Q: What does HISS give for the (10-10) surface of TaNiGa (P-62m) (5.4 Å film)?
A: The work function φ is 4.3 eV.

Task: estimate the PBEsol+D3(BJ) result for a (100)-oriented surface of AuAl (I4/mcm) (thickness t = 13.1 Å).
Answer: work function φ 4.1 eV

Task: estimate the HISS result for a (11-20)-oriented surface of Nb2WMoC4 (P3m1) (thickness t = 7.4 Å).
Answer: work function φ 4.1 eV

Task: estimate the HSE06 result for a (110)-oriented surface of Y5PdIn4 (P4/mmm) (thickness t = 9.9 Å).
Answer: work function φ 3.4 eV

Task: estimate the PBEsol result for a (001)-oriented surface of InSn (Pmmn) (thickness t = 13.4 Å) (remark: doubtful).
Answer: work function φ 4.1 eV

Task: estimate the HSEsol result for a thin film exposing the (100) face of NiAu2In (thickness ≈ 8 Å, indexed as {110} in the underlying tetragonal cell, Al substituted for the outermost In) (remark: doubtful).
Answer: work function φ 4.8 eV

Task: estimate the LDA result for a (010)-oriented surface of Mg3LaY2Ir3 (Amm2) (thickness t = 18.8 Å).
Answer: work function φ 3.3 eV

Task: estimate the MVS result for a (100)-oriented surface of SrTaIr (P4/nmm) (thickness t = 6.8 Å).
Answer: work function φ 3.3 eV